Calculated properties

2×1-reconstructed Si0.5Ge0.5(100) surface, one H per dimer atom, etch step (*Ge)(*Si)SiF2 + HF(g) + H2O(g) → (*Si)SiF3 + *GeH + H2O(g) (HF breaking the Si-Ge back bond, with H2O as the proton's relay; once the site has reacted with 1 HF), one Si at the site starts with bonds of 1.60 and 1.60 Å to F, 2.35 Å to another Si and 2.38 Å to Ge, simulation cell of 1.22 nm² by ωB97M-V//r2SCAN+rVV10 with a CCSD(T) cluster correction (remark: not checked against measurements; one random arrangement of the alloy) → coadsorption energy of the two molecules before reaction (negative = bound) -0.71 eV, overall reaction energy, separated reactants to separated products -1.09 eV, energy of reaction from the isolated reactants to the adsorbed products, without desorption -1.12 eV, reaction energy of the product desorption step 0.03 eV
β-Si3N4(0001) with a NH2 coverage of 6.0 nm⁻² and a NH coverage of 6.0 nm⁻², etch step (*N)SiF3 + H2O(g) + H2O(g) → *NH + H2O(g) + SiF3(OH)(g) (H2O breaking the last Si-N back bond, with a second H2O as the proton's relay; once the site has reacted with 2 HF; the site also has a dative bond), surface unit cell of 1.50 nm² by r2SCAN+rVV10 (remark: not checked against measurements; the reference surface relaxed to a lower form) → coadsorption energy of the two molecules before reaction (negative = bound) -1.19 eV
(101) surface of α-cristobalite SiO2 with a single-silanol density of 4.9 nm⁻², etch step (*O)3SiF + HF(g) + iPrOH(g) → (*O)2SiF2 + *OH + CH3(CH(CH3)(OH))(g) (HF breaking the Si-O back bond, with iPrOH as the proton's relay), 1.63 nm² supercell by HSE06-D3(BJ)//r2SCAN+rVV10 with a CCSD(T) cluster correction (remark: not checked against measurements) → coadsorption energy E_coads of both reactant molecules (negative = bound) -1.31 eV, overall reaction energy (isolated reactants to isolated products) 0.20 eV, ΔE_rxn from isolated reactants to adsorbed products (before desorption) -0.51 eV
Si(100)-(2×1) with one OH and one H on each dimer, all OH on the same side of the dimer row, etch step (*Si)2(*SiH)Si(OH) + HF(g) + HF(g) → (*Si)(*SiH)SiF(OH) + *SiH + HF(g) (HF breaking the Si-Si back bond, with a second HF as the proton's relay), surface unit cell of 1.18 nm² by rev-vdW-DF2//r2SCAN+rVV10 (remark: not checked against measurements) → coadsorption energy of the two molecules before reaction (negative = bound) -1.41 eV, overall reaction energy, separated reactants to separated products -0.86 eV, energy of reaction from the isolated reactants to the adsorbed products, without desorption -1.11 eV, reaction energy of the product desorption step 0.25 eV